Computed values

O interstitial near the amorphous Al2O3/amorphous InGa3Zn2O8 interface, 0.9 Å into the amorphous InGa3Zn2O8 from interface 2, bonded to 1 Al + 1 In + 1 O at charge +2, bonded to 1 Ga + 1 In + 1 Zn at charge -2
functional: HISS
remark: one site in one model; a metastable level in HSE06; the same calculation in HSE06 missed its lab check
(+1/0) charge transition level above the a-InGa3Zn2O8 VBM: 1.01 eV

Ga-site Al with added H close to the a-HfO2/a-InGa3Zn2O8 interface, 1.1 Å into the amorphous InGa3Zn2O8 from interface 1
functional: HSE06
remark: one site in one model; one charge is only metastable; this method missed its lab check
(+1/-1) charge transition level above the a-InGa3Zn2O8 VBM: 4.11 eV